Calculated properties

Within HISS, an Al5TaTi4(110) slab (space group P4/mmm) (5.9 Å slab) (remark: doubtful: it includes the strain energy of another functional's geometry) is found to have an E_surf of 2.08 J/m².
The (100) surface of Pd4AuSn (space group C2/m) (12.5 Å film) was studied in r2SCAN+SOC (remark: doubtful: it includes the strain energy of another functional's geometry), where its E_surf equals 1.48 J/m².